Simulation summary

Q: What does DFT (r2SCAN) give for Co5As (cobalt arsenide) [Cmmm, orthorhombic] (remark: doubtful)?
A: The frequency of the lowest Γ-point optical mode (negative values denote imaginary frequencies) is 104.4 1/cm.

Q: What does DFT (r2SCAN) give for intermetallic Mo2RhAl [P4/mmm, tetragonal]?
A: The electronic DOS in a window of about ±0.2 eV centered on the Fermi energy is 0.575 states/eV per atom and the mean Fermi velocity ⟨vF⟩ is 3.682 10⁵ m/s.

Task: estimate the DFT (r2SCAN) result for Ca2MgAsSb [Cmc21, orthorhombic] (remark: without LO-TO splitting).
Answer: ω_max(Γ) 282 1/cm

Task: estimate the r2SCAN+rVV10 result for HfSnSSe3 [Cm, monoclinic].
Answer: harmonic mean of the directional hole effective masses 0.567 m_0

Task: estimate the MACE-MPA-0 (machine-learned potential) result for In5As2Sb3 [R3m, rhombohedral] (remark: without LO-TO splitting).
Answer: ω_max(Γ) 196 1/cm

Q: What does MACE-MPA-0 (machine-learned potential) give for CuAu-ordered InGaP2 (+0.5% strain applied along the [001] axis)?
A: The E_strained − E_unstrained is 0.126 meV/atom and the uniaxial stress σ (positive in tension) is 0.337 GPa.

Q: What does GW (G₀W₀@r2SCAN) give for ZrSe2I2 [C2/m, monoclinic] (biaxially strained by +1% in the (001) plane)?
A: The calculated Eg is 2.3 eV.

Q: What does DFT-PBEsol give for Ti3Al3Si2C4 [P-3m1, trigonal]?
A: The electronic DOS in a window of about ±0.4 eV centered on the Fermi energy is 0.273 states/eV per atom.

Task: estimate the SevenNet-0 (machine-learned potential) result for CuAlSSe [Cc].
Answer: elastic-constant Debye temperature TD 305.5 K

Q: What does SCAN+rVV10 give for H3OI [R3m, rhombohedral] (remark: doubtful: it relaxed to a cell whose proportions differ from the given one's by over 8%)?
A: The calculated lowest direct band-gap energy E_dir is 4.274 eV.

Q: What does DFT-PBEsol give for Mn8SeTe7 [P3m1, trigonal] (fixed Zn8SeTe7 cell)?
A: The calculated Eg is 0.0 eV.

Q: What does MACE-MPA-0 (machine-learned potential) give for CoNi3In4 [Im-3m] (remark: without LO-TO splitting)?
A: The ω_max(Γ) is 192 1/cm.